DFT results

Q: What does MACE-MPA-0 (machine-learned potential) give for MgPb2ZnTe4 in R3m (remark: without LO-TO splitting)?
A: The highest zone-center phonon is 238 cm⁻¹.

Task: estimate the SevenNet-0 (machine-learned potential) result for InAu₂O₄ in No. 88 (remark: without LO-TO splitting).
Answer: highest zone-center phonon 525 cm⁻¹

Task: estimate the r2SCAN meta-GGA result for Sn6STe5 in P-3m1 (remark: without LO-TO splitting).
Answer: highest zone-center phonon 181 cm⁻¹

Task: estimate the rVV10 result for Ga₅In₃Se₅S₃ in No. 156 (at 2 GPa) (remark: without LO-TO splitting).
Answer: highest zone-center phonon 307 cm⁻¹

Q: What does rev-vdW-DF2 give for ZnF2 in R-3m (remark: without LO-TO splitting)?
A: The highest zone-center phonon is 377 cm⁻¹.
When ZnF2 (rutile, P42/mnm) is measured, the highest zone-centre phonon is 522 cm⁻¹ (single crystal, B2g, Raman).

Task: estimate the DFT-LDA result for BiSbSSe₂ in No. 156 (remark: without LO-TO splitting).
Answer: highest zone-center phonon 230 cm⁻¹

Task: estimate the r2SCAN+D3(BJ) result for La4Se3OAt4 in Cm (remark: without LO-TO splitting).
Answer: highest zone-center phonon 397 cm⁻¹

Q: What does r2SCAN+D3(BJ) give for PdCa₂O₄ in No. 65 (remark: without LO-TO splitting)?
A: The highest zone-center phonon is 537 cm⁻¹.